## 8-formula-unit PbTiO3 perovskite supercell with 2 Zr substituted for Ti, single stress-free SQS, space group P4mm, pseudocubic axes a ≤ b ≤ c, single-domain response at 0 K and constant strain
r²SCAN+rVV10 with PBEsol's Born charges and ε∞ results
remark: this method missed its lab check; functionals give different forms of the perovskite cell; the cell is polar, so this may be a frozen ferroelectric's response
⟨εs⟩: 90.2
εs along a: 124
static relative permittivity along the b axis: 124
εc(0): 22.2

## SiO2 (amorphous, Si:OH = 6:1, model formula Si36O75H6), reaction Si-O + CH3OH → Si-OCH3 + H-O of one molecule with one Si-O bond, scission of one 1.61 Å bond chosen for its low-energy product, with 4 O around the attacked silicon and 2 Si subtending 141° at the leaving oxygen
r²SCAN+rVV10 results
remark: this method missed its lab check on reaction energies; the glass is a bond-switching model
free energy change of the reaction at 25 °C with every gaseous species at 1 bar: -0.14 eV
free energy change of the reaction at 400 °C with every gaseous species at 1 bar: 0.51 eV
free energy change of the reaction at 900 °C with every gaseous species at 1 bar: 1.32 eV

## Si(111), with one H on each top Si atom, etch step (*Si)3SiH + NF2(g) → (*Si)3Si• + NHF2(g) (NF2• taking H), 1.15 nm² cell
HSE06-D3(BJ)//r²SCAN+rVV10 with a ωB97M-V cluster correction results
remark: r2SCAN+rVV10 missed its lab check on barriers; semilocal DFT tends to lower or remove radicals' barriers
E_act (adsorbed reactants → TS): 0.69 eV
transition state energy ETS referenced to the free reactants: 0.59 eV
reverse barrier from the adsorbed products: 0.61 eV
overall Ea (max. rise from any state to a later one, incl. desorption): 0.69 eV

## LiF(100), ligand transfer F* + TaCl5 → Cl* + TaFCl4, which hands Cl to a top Li atom (originally bonded to 5 F), 1.18 nm² supercell
r²SCAN+rVV10 results
new Cl–Li bond length in the product: 2.37 Å

## the gas-phase dissociative ionization e⁻ + Co(CO)2(NO)(thf) → Co(CO)(NO)(thf) + CO⁺ + 2 e⁻, thf: tetrahydrofuran
r²SCAN-D4//ωB97X-D3(BJ) results
remark: not checked against measurements
0 K thermochemical threshold energy: 15.38 eV

## reaction Mo(PhMe)2* → Mo(PhMe)* + PhMe* on Mo(110) precovered with 9.1 H per nm², supercell area of 1.75 nm²
harmonic transition-state theory on optB88-vdW//rev-vdW-DF2 results
remark: the same calculation in rev-vdW-DF2 missed its lab check on clean surfaces' barriers; the path may rise further; any barrier to entering the layer is left out; only an estimate, as no saddle converged; may be too fast, as any rise to the separated fragments isn't counted
log10 of the probability of reaction per impinging gas molecule at 300 °C, provided the layer does not block it: 0.0

## the aqueous cleavage of the Sc-N bond of ScCl2(H2O)-NHSc(OH)2(H2O) (a cluster model of ScN) by F⁻, 3 further explicit waters, etchant at 1 mol/L, a path on which the metal first binds the new group
r²SCAN-D4/SMD//B3LYP-D4 results
remark: this method missed its lab check; includes the metal's uptake of water; the metal may hold too few waters; forms with a further bridge, which can be much lower, were left out
ΔG of the reactant complex vs. separated reactants (25 °C): -84.2 kJ/mol
relative Gibbs energy of TS1 (Sc-F formation, 25 °C, separated reactants taken as zero): -55.4 kJ/mol
G_rel of the intermediate after coordination of a new non-water ligand to the metal and before bond cleavage (25 °C, reference: separated reactants): -110.7 kJ/mol
free energy of the second transition state (Sc–N bond breaking and hydrogen transfer) with respect to the isolated reactants at 25 °C: -60.0 kJ/mol
ΔGPC relative to isolated reactants (T = 25 °C): -171.2 kJ/mol

## an O vacancy with added N near the interface of SiO2 on the polar faces of 4H-SiC, 0.9 Å into the amorphous SiO2 from interface 1, the Si face, (0001), of 4H-SiC against SiO2
r²SCAN results
remark: one site in one model; its rebonding leaves an atom further out short of a bond; not checked against measurements
energy required to remove the N atom to a free neutral atom at fixed defect charge +1: 5.21 eV

## a (110) superlattice of perovskite SrTiO3 and CaTiO3, 1 and 3 cation planes in turn, stress-free, space group Pcc2, pseudocubic axes a ≤ b, single domain at 0 K and fixed strain
r²SCAN+rVV10 with PBEsol's Born charges and ε∞ results
remark: this method missed its lab check; the cell is polar, so this may be a frozen ferroelectric's response; omits the quantum motion that keeps real SrTiO3 non-polar
secant permittivity along the layer normal between ±1 MV/cm: 141
electric-field-induced polarisation along the stacking direction at 1 MV/cm: 12.43 μC/cm²
stored energy density U at 1 MV/cm along the stacking direction: 5.76 J/cm³

## gas-phase reaction NbF5(AsH3) → NbF5 + AsH3
a collision-limit estimate on ωB97M(2)//PBE0-D3(BJ) results
remark: not checked against measurements
log10 of the upper limit to the high-pressure-limit rate constant (s⁻¹) at 200 °C: 12.5

## titanium disilicide (Fddd, orthorhombic), C54 phase (b < a < c setting), uniaxial compressive stress along [100], all other stress components relaxed
GGA-PBEsol results
true compressive stress at 0.8% compression: 2.76 GPa
true compressive stress at 2% compression: 7.25 GPa
true compressive stress at 4% compression: 15.8 GPa
true compressive stress at 6% compression: 25.8 GPa
true compressive stress at 8% compression: 36.9 GPa
true compressive stress at 10% compression: 49.5 GPa

## amorphous In-Ga-Zn oxide (In:Ga:Zn = 1:3:2), Ga atom (bonded to 4 O; 2.74 Å from the defect) at an O vacancy (charge +2; the missing O was bonded to 2 Ga; nearest metals Ga at 1.6 Å, Ga at 2.7 Å, Zn at 2.8 Å, Ga at 3.1 Å and In at 3.5 Å)
LAK on r²SCAN geometries results
remark: such values missed their lab check; a learned potential made the glass; includes a lasting rearrangement of the glass
gallium-71 quadrupolar coupling C_Q: -7.8 MHz

## Ge(111), with one H on each top Ge atom, etch step (*Ge)2GeF2 + HF(g) + H2O(g) → (*Ge)GeF3 + *GeH + H2O(g) (HF breaking the Ge-Ge back bond, with H2O as the proton's relay; once the site has reacted with 1 HF), 1.25 nm² cell
r²SCAN+rVV10 results
Ge-F distance at the transition state (a bond that the reaction forms): 1.80 Å
O-H distance at the transition state (a bond that the reaction forms): 0.97 Å
Ge-H distance at the transition state (a bond that the reaction forms): 1.76 Å
fluorine–hydrogen separation in the transition state for the bond that breaks: 1.95 Å
oxygen–hydrogen separation in the transition state for the bond that breaks: 1.36 Å
scissile Ge–Ge bond length in the transition-state geometry: 3.18 Å

## an isolated pair of neutral Lu and Pb atoms, lowest electronic state found, classical scattering by the repulsive part of the potential, by centre-of-mass energy
scalar-relativistic LDA results
remark: not checked against measurements
momentum-transfer cross section at 100 eV: 5.83 Å²
momentum-transfer cross section at 300 eV: 3.80 Å²
momentum-transfer cross section at 1000 eV: 2.24 Å²
momentum-transfer cross section at 3000 eV: 1.31 Å²

## a-SiO2 (4.1 OH/nm²), O atom (bonded to C and Hf; one of 4 alike) of intact adsorbed Hf(OEt)4, 0.34 nm⁻² coverage
r²SCAN ΔSCF on r²SCAN+rVV10 geometries results
remark: its lab check passed, but had no case like this; one small patch, and a learned potential made the glass; the surface is metastable, as it has a lower form; at best metastable, as a reacted form is lower
BE(O 1s) relative to E_vac of the surface prior to adsorption (single-line experimental calibration): 536.74 eV
ΔBE(O 1s) vs. the substrate peak: -1.46 eV
initial-state contribution to the substrate-referenced oxygen 1s binding-energy shift: -1.00 eV
core-hole screening contribution to the O 1s BE shift relative to the substrate signal: -0.46 eV

## rutile germanium oxide, substitutional Os impurity at the Ge site, spin-polarized, total moment 3 μB at charge state +1 and 2 μB at charge state 0
HSE results
remark: the spin is unsure; such values missed their lab check
E(q = +1, Req of q = 0) − E(q = +1, Req of q = +1): 0.71 eV
HR factor, q = +1, starting at the q = 0 geometry: 10
effective vibrational quantum ħΩ at charge +1 along the generalized coordinate Q between charge states +1 and 0: 59 meV
E(q = 0, Req of q = +1) − E(q = 0, Req of q = 0): 0.72 eV
HR factor, q = 0, starting at the q = +1 geometry: 10
effective vibrational quantum ħΩ at charge 0 along the generalized coordinate Q between charge states +1 and 0: 60 meV

## intermediate in the aqueous cleavage of the In-O bond of In(OH)2(H2O)-OZn(OH)(H2O)2 (a cluster model of an oxide of In, Ga, Zn or Sn, such as IGZO or ITO) by HF with H3O⁺, 3 further explicit waters, etchant at 1 mol/L, its parts already together, a path on which the metal first binds the new group; at this point: with the bond whole and a new group other than water on the metal
B3LYP-D4/C-PCM results
length of the In–O bond to the leaving group: 2.146 Å
In-F bond length (entering group): 2.076 Å
angle between the newly bound group and the leaving group at the reaction center: 167 degrees

## Ga-site-doped GaAs (F-43m) with 3.4×10²⁰ Tl atoms per cm³ (1.56% of that sublattice), ordered neutral dopants, r2SCAN lattice parameters of the pristine host, site symmetry -43m
r²SCAN results
remark: not checked against measurements
mean NN distance dNN of Tl: 2.628 Å
Tl offset from the regular lattice position: 0.00 Å
mean undoped-host bond length at the substitution site: 2.454 Å

## amorphous In-Zn mixed oxide with a molar In-to-Zn ratio of 5:1, O atom (neighbours Zn at 1.99 Å (which has 4 O), In at 2.09 Å (6 O), In at 2.18 Å (5 O), In at 2.41 Å (6 O); 2.6 Å from the defect) at interstitial H (charge -1; as H on metal; nearest metals In at 1.9 Å, In at 2.0 Å, In at 2.9 Å, In at 3.1 Å and In at 3.3 Å)
LAK ΔSCF on r²SCAN geometries results
remark: not checked against measurements; a learned potential made the glass; usually not the lowest form at this charge; includes a lasting rearrangement of the glass; without the cell's charged background, about 0.2 eV higher per unit of positive charge
O 1s chemical shift in binding energy, referenced to the average of all O sites in the defect-free film: -0.28 eV

## initially bare Al(111), then modified (added F: 14.5 per nm²), recoil ejection of F from the surface, kick along the outward normal to the F atom, which has 1 F-Al bond to the surface and is outermost, 0.83 nm² cell at 0 K, one trajectory after a recoil of 8.851 eV
r²SCAN molecular dynamics results
force pulling the F atom back toward the surface at 5.89 fs: 4.45 eV/Å
force pulling the F atom back toward the surface at 12.73 fs: 3.71 eV/Å
force pulling the F atom back toward the surface at 19.51 fs: 2.85 eV/Å
force pulling the F atom back toward the surface at 29.21 fs: 1.42 eV/Å
force pulling the F atom back toward the surface at 40.44 fs: 0.67 eV/Å
force pulling the F atom back toward the surface at 52.71 fs: 0.30 eV/Å

## gaseous MoSCl3, name: trichlorosulfidomolybdenum
binary-encounter-Bethe (BEB) theory on G0W0 levels//ωB97X-D3(BJ) results
remark: not checked against measurements
peak electron-impact TICS: 18.7 Å²
electron energy E_max at peak ionization cross section: 68 eV

## β-Si3N4 (P63/m), C on N's site next to a vacancy of N, on the N site with 3 Si neighbours at a mean 1.74 Å and the N site with 3 Si neighbours at a mean 1.74 Å, net spin 1 μB at charge -1 and 0 μB at charge -2, in a metastable form at charge -1
DD-r²SCAN results
remark: the pair isn't bound at some charges
total mass-weighted distortion ΔQ (-1/-2): 1.98 amu^½ Å
max. atomic displacement, -1/-2: 0.25 Å

## the gas-phase protolysis GeCl(OH)3 + H2O → Ge(OH)4 + HCl
ωB97M-V//ωB97X-D3(BJ) results
remark: this method missed its lab check on activation energies
Δ‡H at 298 K (singlet PES, referenced to separated reactants): 39.4 kJ/mol

## a-In–Ga–Zn–O with cation ratio In:Ga:Zn = 3:1:1, In atom (bonded to 5 O; 3.92 Å from the defect) at an O vacancy holding two H (charge 0; as two H on metals; the missing O was bonded to 3 In and 1 Zn; nearest metals In at 2.1 Å, In at 2.1 Å, Zn at 2.3 Å, In at 2.5 Å and Zn at 2.9 Å)
r²SCAN results
remark: such values missed their lab check, which had only other elements; a learned potential made the glass
¹¹⁵In quadrupole coupling C_Q (eQV_zz/h): 398 MHz
EFG asymmetry parameter η: 0.66

## gas-phase ion-pair formation e⁻ + AlMe2(dmp) → AlMe2⁻ + dmp⁺ (rearranged) + e⁻, dmp: 3-dimethylaminopropyl
CCSD(T)//ωB97X-D3(BJ) results
remark: not checked against measurements
0 K thermochemical threshold energy: 8.41 eV

## wurtzite-type GaN with zinc substituted on 8.33% and titanium on 8.33% of the cation sites, (0001) layer under equibiaxial strain of -2%, one Ga40Zn4Ti4N48 special quasi-random cell, domain-wall-free polarity inversion through the h-BN-like layered structure
LDA results
remark: the same calculation in r2SCAN+rVV10 missed its lab check; real films switch at far lower fields
forward intrinsic coercive field (maximum-slope estimate from the switching path): 46.2 MV/cm
homogeneous-switching coercive field from the path's steepest slope, backward: 44.9 MV/cm

## hydroxylated monoclinic ZrO2(-111) surface (4.5 bridging OH/nm²), surface Zr atom (bonded to 6 O, and to S of the adsorbate; 1.6 Å below the adsorbate-free surface's top heavy atom) beside intact adsorbed MeSH, 0.75 nm⁻² coverage
PBEsol ΔSCF on r²SCAN+rVV10 geometries results
remark: its lab check passed, but had no case like this; its calibration, in a metal, may not carry over; at best metastable, as a reacted form is lower; less sure for a transition metal in a compound
BE(Zr 3d5/2) relative to E_vac of the surface prior to adsorption (single-line experimental calibration): 185.52 eV

## amorphous InGaZnO4 with a surface OH density of 6.9 nm⁻², band of the rock of CH3 bonded to N (mixed with the antisymmetric N-C stretch of CH3 bonded to N; the 4th highest in wavenumber of 4 such; one mode per cell) at the reacting site before the step O-H* + O-SiMe2(NMe2)* → (O)2SiMe2* + HNMe2 (earlier: SiMe2(NMe2)2 binds at O-H and loses NMe2 as HNMe2), 1.2 nm² surface cell
r²SCAN+rVV10 results
remark: one small patch, and a learned potential made the glass
contribution of the assigned motion to the band: 58 %

## Zr(CH3)I3 adsorbed on Al-terminated D023-ZrAl3(110)
rev-vdW-DF2 results
shortest adsorbate-to-substrate Zr–Al bond distance: 2.92 Å
shortest bond between an Zr atom of the adsorbate and an Zr atom of the surface: 3.02 Å
shortest adsorbate-to-substrate C–Al bond distance: 2.17 Å
shortest adsorbate-to-substrate I–Al bond distance: 2.75 Å
Zr–C bond length in the adsorbate: 2.45 Å
longest carbon-hydrogen bond length in the adsorbate: 1.12 Å

## gaseous Rh(NH2)Cl2
r²SCAN-D4//ωB97X-D3(BJ) results
relative energy of the singlet (triplet taken as zero): 7.9 kJ/mol

## solid Al2(C8H15N2)2(Et)4 (C8H15N2 has SMILES CCC(C)N=C1CCC[N-]1), molecular solid, space group: P21/c, formula units per primitive cell: 2
r²SCAN-D4//rev-vdW-DF2 results
remark: the same calculation in rev-vdW-DF2 missed its lab check on differences between like compounds; melting and decomposition are ignored; this method overstates metal-organics' vapor pressures, on average over tenfold
log10 of the vapor pressure in Pa at 25 °C: -3.1
log10 of the vapor pressure in Pa at 100 °C: 1.3
log10 of the vapor pressure in Pa at 150 °C: 3.4
log10 of the vapor pressure in Pa at 200 °C: 5.0
sublimation temperature T_sub at a vapour pressure of 1 mmHg: 391 K

## a shorted capacitor of polar (Pca21) ZrO2 (001) between Ti-ended TiN(111) electrodes, 8 cation planes thick, rock-salt TiN strained to fit the film, abrupt single-domain model, polarization counted from cubic fluorite, with 1/2 H added for each outermost cation at its top interface, polarized toward the top interface, planes counted from the interface that the polarization points away from
r²SCAN+rVV10 results
remark: not checked against measurements
average cation Bader charge in cation layer 7: 2.55 e
average cation Bader charge in cation layer 8: 2.13 e